formula; system; theory; remark; (0/+1) level's depth below the conduction band minimum [eV]; (-1/0) level's depth below the conduction band minimum [eV]; (0/+1) level relative to the valence band maximum [eV]; (-1/0) level relative to the valence band maximum [eV]
N_O defect in amorphous InGaZnO4 with a low mass density of 4.75 g cm⁻³; O site originally coordinated by Ga (1.86 Å) and three Zn (1.96, 2.00 and 2.07 Å); DD-PBE0; "a learned potential made the glass; not checked against measurements, and a related check on crystals missed; a single hole may be bound too weakly; one site in one model"; 2.09; 1.76; 1.69; 2.02